First-principles data

At the LDA level, CuAg2InTiSe4 in P-42m (remark: doubtful) shows a hole eff. mass (directional harmonic avg.) of 1.234 mₑ.
According to HSE06, a neutral aluminum antisite on the gallium site in tetragonal Al₂GaFe₅ in I4/mmm (32-atom cell) has an electronic density of states near the Fermi level (within about 0.4 eV) of 0.327 states/eV per atom, a spin polarization P close to the Fermi level of -28.69 %, a total spin moment per cell of 49.63 μB and a maximum spin magnetic moment on a single atom of 2.791 μB.
According to LDA, trigonal Al₅GaAs₅Sb in P3m1 has a theoretical E_LUMO − E_HOMO of 0.085 eV.
According to HSE06, a neutral Sr vacancy (next to 12 Sr) in Sr3Ca5 in R-3m (32-atom cell, Ca-rich) (remark: doubtful: it includes the strain energy of another functional's geometry) has an E_f of 0.98 eV.